First-principles data

Compound & Space group & Method & Modulus of rigidity (G) [GPa] & Elastic modulus [GPa] \\
\hline
CeRe$_2$B$_6$ & Immm & r2SCAN & 165 & 413 \\